Compound; System; Method; Remark; Result
gas-phase dissociation AlH2(nBu) → AlH2 + nBu; -; PBE0-D3(BJ)//ωB97X-D3(BJ); not checked against measurements; bond dissociation energy at 0 K 3.18 eV
amorphous InGaZnO4 with 6.9 OH per nm²; "reaction [C4H9S]* + HfCl4 → Cl* + [C4H9S]HfCl3 at a full inhibitor layer of butanethiol (bound by BuSH + OH* → C4H9S* + H2O; 5.2 per nm²), 1.16 nm² cell"; optB88-vdW//r²SCAN+rVV10; "not checked against measurements; in the adsorbed product the ligand only bridges to the surface; one patch of a glass that a learned potential made; the slab has a lower form"; reaction energy (from the separated reactants to the adsorbed products) -0.97 eV
Al substituted at the Ta position in non-crystalline Ru₅₀Ta₅₀; averaged over the different sites; PBEsol on r²SCAN geometries; "not checked against measurements; a learned potential made the glass; only 1 site gave a value; sites were chosen for an easy hop of the host's atom"; binding energy to a neighbouring Ta vacancy (positive if they attract) 0.02 eV
an isolated pair of neutral Mo atoms; lowest electronic state found, classical scattering by the repulsive part of the potential, by centre-of-mass energy; scalar-relativistic PBE0; not checked against measurements; "momentum-transfer cross section (at 100 eV) 4.33 Å²; momentum-transfer cross section (at 300 eV) 2.96 Å²; momentum-transfer cross section (at 1000 eV) 1.74 Å²; momentum-transfer cross section (at 3000 eV) 0.917 Å²"